- cubic SrPd4Ag (F-43m): DFT (r2SCAN) density of states within about 0.4 eV of the Fermi level 0.590 states/eV per atom